Simulation summary

formula & space group & system & measured & functional & result \\
\hline
anatase HfO$_{2}$ & I4$_{1}$/amd, No. 141 & - & HfO2 (monoclinic, P21/c): band gap = 5.7 eV & HSE06@PBE & calculated E$_{gap}$ 6.29 eV \\
SnSiO$_{4}$ & C2, No. 5 & ε_[010] = +0.75%, uniaxial & - & DFT-PBEsol & maximum first-shell Sn–neighbour separation r$_{max}$ 1.945 Å; ⟨ε$_{⊥}$⟩ -0.263 % \\
calcite-type VBO$_{3}$ & R$\bar{3}$c, No. 167 & under biaxial strain of -1.2% in the (0001) plane & - & DFT-PBEsol & N(E) within ~0.2 eV of E$_{F}$ 0.399 states/eV per atom; spin polarization ratio near the Fermi energy 100 %; largest on-site spin moment 1.545 μB; total energy per atom referenced to zero strain 3.382 meV/atom; mean in-plane normal stress in the tension-positive convention -5.070 GPa \\
Ge$_{3}$Hf$_{3}$N$_{8}$ & P$\bar{6}$, No. 174 & - & - & MACE-MPA-0 (machine-learned potential) & V/N 14.8 A^3/atom \\